Calculated properties

According to DFT (PBE), ferroelectric orthorhombic ZrO2 has a formation energy per atom of -3.40 eV atom⁻¹. In the lab, ZrO2 (baddeleyite, P21/c) shows a formation enthalpy of -1100.6 kJ/mol, or -3.8022 eV/atom (298 K).
At the r²SCAN+U level, Ti2YKO6 in Pmc21, orthorhombic shows a formation energy per atom of -3.32 eV atom⁻¹.
At the DFT (PBE) level, BiTlSe2 in R-3m, rhombohedral shows a formation energy per atom of -0.38 eV atom⁻¹.
At the r2SCAN meta-GGA level, Cr2S3 in C2/m shows a formation energy per atom of -1.00 eV atom⁻¹. As measured, Cr2S3 (phase not stated) has a formation enthalpy of -110 kcal/mol (298 K).
According to r²SCAN+D4, AgSO4 in P-1, triclinic has a formation energy per atom of -0.93 eV atom⁻¹.
According to r2SCAN meta-GGA, LiNi2BeSi2 in P-3m1 has a formation energy per atom of -0.33 eV atom⁻¹.
At the r2SCAN meta-GGA level, Tl2BaSe2O8 in R-3m, rhombohedral shows a formation energy per atom of -1.36 eV atom⁻¹.
At the r²SCAN+rVV10 level, ScCsCl4 in P-62m, hexagonal shows a formation energy per atom of -2.47 eV atom⁻¹.
According to r²SCAN+rVV10, Pb3F10 in C2/m, monoclinic has a formation energy per atom of -2.22 eV atom⁻¹.
At the r2SCAN meta-GGA level, Ag4Y4O9 in Cm, monoclinic shows a formation energy per atom of -2.30 eV atom⁻¹.
At the r2SCAN meta-GGA level, Pt2MnCr in P4/mmm, tetragonal shows a formation energy per atom of -0.64 eV atom⁻¹.
According to r²SCAN+rVV10, Ba(OH)Br·2H2O in P4/nmm has a formation energy per atom of -1.56 eV atom⁻¹.